First-principles data

| compound | symmetry | case | functional | remark | result |
|---|---|---|---|---|---|
| ScHfSb | P4/nmm | Sn on the Sb site, 1 out of 8 | PBEsol | - | density of states within about 0.4 eV of the Fermi level 0.788 states/eV per atom |
| ordered Ba2Zn0.25Hg0.75O3 | P1 | - | PBEsol | - | volume 18.4 Å³/atom |
| CdAl4Sb2As2Se | Pm | - | TM | - | volume 26.1 Å³/atom |
| Pt4Ni3Sn | I4/mmm | - | AM05 | - | magnetic moment 0.24 μB/atom |
| VMnAl2(110) surface | F-43m | film thickness 16.6 Å | r2SCAN | doubtful | computed band gap 0.00 eV |
| Hf2PdNi3Al2(11-20) surface | P3m1 | film thickness 6.1 Å | PET-OMat-S (machine-learned potential) | - | surface energy 1.88 J/m2 |
| B20 ruthenium monosilicide | - | Y on the Ru site, 1 out of 16 | PBEsol | - | computed gap between filled and empty levels 0.000 eV |
| BeLa3LuS7 | P63 | Br on the S site (site 1 of 3), 1 out of 14 | PBEsol | doubtful: the moment doesn't fit the electron count, so bands are partly filled on this k-mesh | net spin moment of the cell 0.501 μB; largest spin moment on one atom 0.138 μB |
| RhGeO4(100) surface | Cmmm | film thickness 12.6 Å | SevenNet-l3i5 (machine-learned potential) | - | surface energy 0.60 J/m2 |
| TiMo3S7Se | Pm | Te on the S site (site 6 of 7), 1 out of 28 | MACE-MPA-0 (machine-learned potential) | doubtful: it includes the strain energy of another functional's geometry | substitution energy 0.89 eV |
| CaCu3S3 | R-3 | neutral S vacancy, 28-atom cell | PBEsol | - | density of states within about 0.4 eV of the Fermi level 0.448 states/eV per atom |
| beta-CuCNS | P63mc | Pd on the Cu site, 1 out of 8 | SevenNet-0 (machine-learned potential) | - | substitution energy 0.37 eV |
| fluorite-type PtSn2 | Fm-3m | Al on the Sn site, 1 out of 16 | PBEsol | - | density of states within about 0.4 eV of the Fermi level 0.341 states/eV per atom |
| Cd2HgSe2Te(010) surface | Cm | film thickness 11.0 Å | HISS | - | ionization potential 6.16 eV |
| HfTi4W | Cmmm | - | r²SCAN+SOC | - | density of states within about 0.4 eV of the Fermi level 1.284 states/eV per atom; energy of mixing from Ti5W and Hf5W in the Cmmm structure 1.467 meV/atom |
| Bi5Se8 | F-43m | - | HSE06 | doubtful: the average over energy may be far from the value at the Fermi level itself, and can even change the other way | density of states within about 0.4 eV of the Fermi level 0.225 states/eV per atom |
| In2Al2NP3(11-20) surface | P3m1 | film thickness 7.7 Å | r2SCAN | - | mean distance to the nearest neighbour 2.249 Å; distance between the film's outermost nuclei 6.836 Å; shortest distance between two atoms 2.058 Å |
| BeZnSiGeAs4 | I-4 | - | HSE06 | - | computed band gap 1.38 eV |
| Zn5SeTe4 | I-4m2 | - | r2SCAN | - | volume 27.3 Å³/atom |
| ordered ZrTe1.25S0.75 | Cm | - | r²SCAN+D3(BJ) | - | computed band gap 0.00 eV |
| ReSSe | I-4m2 | neutral S-on-Se antisite, 24-atom cell, from the pure elements | r2SCAN | - | formation energy -0.06 eV |
| HfTi4N4(001) surface | I4/m | film thickness 6.3 Å | r2SCAN | - | mean distance to the nearest neighbour 2.057 Å; distance between the film's outermost nuclei 4.439 Å; shortest distance between two atoms 1.998 Å |
| V2WFe(110) surface | Fm-3m | film thickness 10.4 Å | LDA | - | density of states within about 0.2 eV of the Fermi level 0.959 states/eV per atom; spin polarisation near the Fermi level -5.12 %; largest spin moment on one atom 1.257 μB |
| Cr4Ru | I4/m | - | PBEsol | - | volume 11.6 Å³/atom |
| Zr4Zn3Al | P4/mmm | (110) surface, 4.3 Å film | optPBE-vdW | doubtful: it includes the strain energy of another functional's geometry | surface energy 1.67 J/m2 |
| Mg2RhBiO6 | R3 | neutral Mg interstitial, 40-atom cell | optB86b-vdW | - | computed widest gap near the Fermi level 1.161 eV; computed gap between filled and empty levels 0.000 eV |
| AgBiOSe | P4/nmm | (101) surface, 11.0 Å film | HSEsol+SOC | - | computed smallest direct gap 0.795 eV |
| In3GaAs3Sb | Pm | Hf substituting for In (next to 2 As and 2 Sb), 1 in 12 | HSE06 | doubtful | substitution energy 0.37 eV |
| Mn3AgN | P-4m2 | neutral N vacancy, 30-atom simulation cell | r2SCAN | - | mean outward shift of the defect site's first shell of neighbours -0.041 Å; largest shift of a host atom 0.051 Å |
| ThPtAl | P31m | neutral Pt vacancy (9-fold site), 54-atom supercell, referenced to the pure elements | PBEsol | - | formation energy 3.39 eV |
| ordered MgIn1.5Ga0.5O4 | R-3m | Pb on the In site, 1 out of 12 | TM | - | computed widest gap near the Fermi level 1.399 eV; computed gap between filled and empty levels 0.000 eV |
| CaOCl | C2/m | ultrathin sheet, 3-layer stack | r²SCAN+D3(BJ)-ATM | - | computed band gap 3.46 eV |